Computed values

Within RPBE on r²SCAN+rVV10 geometries, Ni adatom on freestanding 1H-MoS₂ (monolayer) with one Mo atom substituted by Nb (remark: not checked against measurements; the path crosses beside the opening) is found to have a barrier to pass through the sheet from where it lands of 3.54 eV.
one Ti adatom on free-standing monolayer 1H-MoS₂ with two S vacancies, one per face at the closest possible separation, under 6% biaxial tensile strain was studied in HSE06+rVV10 on r²SCAN+rVV10 geometries (remark: not checked against measurements; the saddle is unconfirmed; assumes that the spin changes freely; leaving the opening costs more), where its barrier to pass through the sheet from where it lands equals 1.12 eV.
Within rev-vdW-DF2 on r²SCAN+rVV10 geometries, Ca single atom on defective free-standing 1H-WSe₂ monolayer with one missing W atom (remark: not checked against measurements; a trap on the path costs more to leave; from below, a trap on the path costs more to leave; assumes that the spin changes freely; leaving the opening costs more) is found to have a barrier to pass through the sheet from where it lands (from above) of 0.57 eV and a barrier to pass through the sheet from where it lands (from below) of 0.57 eV.
Within r²SCAN+rVV10, isolated Mg atom on defective free-standing ML 1H-WSe₂ (one V_Se, upper Se sublayer) (remark: not checked against measurements; the top is a crossing of two electronic states) is found to have a barrier to pass through the sheet from where it lands (from above) of 4.47 eV and a barrier to pass through the sheet from where it lands (from below) of 3.36 eV.